Simulation summary

According to r2SCAN, Mo solute at the Σ7(21-30)[0001] STGB in hcp Ru (0.61 nm² per solute atom) (remark: this method missed its lab check) has an E<sub>seg</sub>,min (from a bulk Ru substitutional site, negative if bound) of -0.41 eV.